First-principles data

r2SCAN meta-GGA run on TiPt2Ni (space group P4/mmm, #123) finished: E_form = -0.83 eV/atom
DFT (PBEsol) run on In2STe2 (space group Imm2) finished: E_form = -0.34 eV/atom
WC run on Li2MgGeSe4 (space group I-4, #82) finished: E_form = -0.89 eV/atom
HSE06 hybrid DFT run on ordered AlAs0.2Sb0.8 (space group R3m, #160) finished: E_form = -0.33 eV/atom
DFT (PBEsol) run on InGe2Sb (space group I-42d, #122) finished: E_form = 0.11 eV/atom
r2SCAN meta-GGA run on YPt2Al3 (space group P6/mmm) finished: E_form = -1.10 eV/atom
DFT (PBEsol) run on ordered In0.75Al0.25As0.75Sb0.25 (space group R3m, #160) finished: E_form = -0.17 eV/atom
LAK run on Hf2ZnCu (space group P4/mmm) (remark: doubtful: it includes the strain energy of another functional's geometry) finished: E_form = -0.09 eV/atom
MS-B86bl run on Ti2VC2Si (space group P-6m2, #187) finished: E_form = -0.77 eV/atom
r2SCAN meta-GGA run on Zn2PAt (space group I-42d, #122) finished: E_form = -0.48 eV/atom
PET-OMat-S (machine-learned potential) run on BaSnSSe (space group Pmm2, #25) finished: E_form = -1.22 eV/atom
BEEF-vdW run on NbRu3Si4 (space group R3, #146) finished: E_form = -0.53 eV/atom
SevenNet-l3i5 (machine-learned potential) run on barium hexafluoroplatinate(IV) (space group R-3m, #166) finished: E_form = -2.45 eV/atom
r2SCAN meta-GGA run on Ba3S2Te (space group P-3m1, #164) finished: E_form = -2.31 eV/atom
DFT (PBEsol) run on CaMoSe4 (space group I4_1/a, #88) finished: E_form = -0.64 eV/atom
DFT-LDA run on MoTi2SiC4 (space group P3m1) (remark: doubtful: it includes the strain energy of another functional's geometry) finished: E_form = 0.07 eV/atom
optB86b-vdW run on Rb2ZrCl2I4 (space group C2/m) (remark: doubtful: it includes the strain energy of another functional's geometry) finished: E_form = -1.77 eV/atom
r2SCAN-L run on RhIn2 (space group Fm-3m, #225) finished: E_form = -0.35 eV/atom
DFT (PBEsol) run on HfPd6Zn (space group P4/mmm, #123) finished: E_form = -0.63 eV/atom
r2SCAN+D3(BJ)-ATM run on YHfInAl (space group P4mm) finished: E_form = -0.40 eV/atom
PBEsol+D3 run on AgAlSeTe (space group I212121) finished: E_form = -0.40 eV/atom
RPA@r2SCAN run on PtPd3 (space group P-6m2, #187) finished: E_form = -0.01 eV/atom
DFT-LDA run on LiTiRhPb (space group F-43m) finished: E_form = -0.48 eV/atom
HSE06 hybrid DFT run on TiGeO4 (space group P2_1/c, #14) (remark: doubtful: it includes the strain energy of another functional's geometry) finished: E_form = -2.45 eV/atom
PET-MAD-S 1.6 (machine-learned potential) run on TiNbAlC (space group P-3m1, #164) finished: E_form = -0.72 eV/atom
PET-OMat-S (machine-learned potential) run on GaHBr (space group C2/m) finished: E_form = -0.44 eV/atom
DFT-LDA run on Mg4NbVAs6 (space group Cm, #8) (remark: doubtful: it includes the strain energy of another functional's geometry) finished: E_form = -0.26 eV/atom
r2SCAN meta-GGA run on AgInTe2O8 (space group C2/m, #12) finished: E_form = -0.93 eV/atom
r2SCAN meta-GGA run on HgS (space group P42/mnm) finished: E_form = -0.20 eV/atom [expt.: HgS (α (cinnabar), P3121): formation enthalpy = -58.2 kJ/mol, or -0.302 eV/atom (298 K)]
LAK run on ScPdCuGe2 (space group I-4m2, #119) (remark: doubtful: it includes the strain energy of another functional's geometry) finished: E_form = -0.44 eV/atom
optB88-vdW run on HfZr2BC (space group C2/c, #15) finished: E_form = -0.64 eV/atom
DFT-LDA run on Nb2RuNiSn2 (space group I-42d) (remark: doubtful: it includes the strain energy of another functional's geometry) finished: E_form = -0.30 eV/atom